DFT results

[r2SCAN+rVV10] (0001)-oriented beta-Si3N4 with surface concentrations of 6.0 NH2/nm2 and 6.0 NH/nm2, reaction N-H* + Si(NCO)4 → N-Si(NCO)3* + HNCO (first ligand exchange), 1.50 nm² cell (remark: not checked against measurements): adsorption energy E_ads of the reactant (negative = exothermic) = -0.69 eV, energy of reaction ΔE_r (reactants and products both separated) = -0.52 eV, ΔE_rxn from separated reactants to products still adsorbed on the surface = -1.05 eV, energy required to desorb the gaseous product = 0.53 eV
[rev-vdW-DF2//r2SCAN+rVV10] 2×1 reconstruction of the clean Ge(001) surface, reaction PCl3(g) → PCl2* + Cl* (dissociative adsorption; the two halves go to facing atoms of two dimer rows) at whichever two nearby dimer atoms give the lowest path (bare Ge and bare Ge), 2.56 nm² cell (remark: not checked against measurements): E_ads before reaction (negative = bound) = -0.71 eV, reaction energy ΔE, separated reactants → product = -1.71 eV, E(product, best site found) − E(separated reactants) = -1.76 eV
[HSE06-D3(BJ)//r2SCAN+rVV10 with a ωB97M-V cluster correction] Cl-terminated α-cristobalite SiO2(101) (4.9 Cl nm⁻²), etch step (*O)2SiCl2 + Cl2(g) → (*O)SiCl3 + *OCl (Cl2 breaking the Si-O back bond; once the site has reacted with 1 HCl), 1.63 nm² cell (remark: not checked against measurements): adsorption energy E_ads before reaction (negative = exothermic) = -0.29 eV, ΔE (separated reactants → product) = 1.30 eV
[rev-vdW-DF2//r2SCAN+rVV10] hydroxylated monoclinic HfO2(001), with 7.6 bridging OH per nm², reaction O-TaCl4* + H2O → O-TaCl3(OH)* + HCl (co-reactant's ligand exchange; following O-H* + TaCl5 → O-TaCl4* + HCl; the grafted Ta is bonded to two O of the surface), 1.06 nm² cell (remark: not checked against measurements): adsorption energy E_ads of the reactant (negative = exothermic) = -1.09 eV, E_rxn at the preferred site among those considered (non-interacting reactants to non-interacting products) = -0.25 eV
[HSE06-D3(BJ)//r2SCAN+rVV10] fluorinated α-Al2O3(0001), with 10.2 F per nm², ligand transfer F* + AlCl(CH3)2 → CH3* + AlFCl(CH3), which hands CH3 to a top Al atom (originally bonded to 2 O and 2 F; already with 2 CH3 in place of as many F), 1.37 nm² cell (remark: not checked against measurements; the starting surface has a lower form): E_ads before reaction (negative = bound) = -1.61 eV, reaction energy to the adsorbed products, referenced to the separated reactants, excluding desorption = 0.81 eV
[r2SCAN+rVV10] clean Ag(111), reaction TiCl4 → TiCl3* + Cl* (dissociative adsorption), 1.15 nm² cell (remark: not checked against measurements): E_ads before reaction (negative = bound) = -0.89 eV, reaction energy ΔE, separated reactants → product = -0.57 eV
[HSE06-D3(BJ)//r2SCAN+rVV10] Si(100)-(2×1), with one H on each dimer atom, reaction Si-H* + P(NMe2)3 → Si-P(NMe2)2* + HNMe2 (ligand exchange on a hydrogen-ended surface), 1.18 nm² cell (remark: not checked against measurements): adsorption energy E_ads of the reactant (negative = exothermic) = -0.60 eV, energy of reaction ΔE_r (reactants and products both separated) = -0.55 eV, E_rxn at the preferred site among those considered (non-interacting reactants to non-interacting products) = -0.69 eV
[r2SCAN+rVV10] TiN(111), with a full layer of NH in the places of the next N, reaction N-Ti(NEtMe)3* + NH3 → N-Ti(NH2)(NEtMe)2* + HNEtMe (co-reactant's ligand exchange; following N-H* + Ti(NEtMe)4 → N-Ti(NEtMe)3* + HNEtMe; the grafted Ti is bonded to one N of the surface), 0.93 nm² cell (remark: not checked against measurements): E_ads before reaction (negative = bound) = -0.36 eV, E_rxn (separated products vs. separated reactants) = 0.14 eV, reaction energy to the adsorbed product state, referenced to the separated reactants, before desorption = -0.33 eV, ΔE_des of the gaseous product = 0.47 eV
[rev-vdW-DF2//r2SCAN+rVV10] clean wurtzite ZnO(10-10) surface, reaction Zr(NMe2)4 → Zr(NMe2)3* + NMe2* (dissociative adsorption), 1.34 nm² cell (remark: not checked against measurements): E_ads before reaction (negative = bound) = -3.49 eV, reaction energy ΔE, separated reactants → product = -3.41 eV, E(product, best site found) − E(separated reactants) = -3.89 eV
[r2SCAN+rVV10] zinc-blende ZnS(110) covered with one H2S per outermost Zn, of which one third are split into SH and H, reaction S-H* + InMe3 → S-InMe2* + CH4 (first ligand exchange), 1.22 nm² cell (remark: not checked against measurements): E_ads before reaction (negative = bound) = -0.90 eV, E_rxn (separated products vs. separated reactants) = -2.67 eV, reaction energy to the adsorbed product state, referenced to the separated reactants, before desorption = -2.86 eV, ΔE_des of the gaseous product = 0.19 eV
[r2SCAN+rVV10] AlN(10-10), with one F on each top Al and one H on each top N, etch step *Al + *NH2 + HF(g) → *Al-F + NH3(g) (HF turning NH2 into NH3; once the site has reacted with 1 HF), 0.93 nm² cell (remark: not checked against measurements): adsorption energy E_ads before reaction (negative = exothermic) = -0.59 eV, energy of reaction for infinitely separated reactants and products = -0.96 eV, E(adsorbed products) − E(separated reactants) = -2.21 eV, E_des of the gaseous product = 1.25 eV
[HSE06-D3(BJ)//r2SCAN+rVV10] GaN(0001) with 3 Cl per 4 outermost Ga atoms, ligand transfer Cl* + Al(CH3)3 → CH3* + AlCl(CH3)2, which hands CH3 to a top Ga atom (originally bonded to 3 N and 2 Cl), 1.05 nm² cell (remark: not checked against measurements; the polar slab has an unscreened field): E_ads before reaction (negative = bound) = -0.78 eV, reaction energy to the adsorbed products, referenced to the separated reactants, excluding desorption = -1.17 eV
[rev-vdW-DF2//r2SCAN+rVV10] (110) face of GaAs with no preadsorbed species, etch step *GaBr + HBr(g) → *GaBr-Br + H (on 1 As), where Br is shared with Ga (HBr splitting its H-Br bond; once the site has reacted with 1 HBr), 1.35 nm² cell (remark: not checked against measurements): adsorption energy E_ads before reaction (negative = exothermic) = -0.71 eV, ΔE (separated reactants → product) = -0.54 eV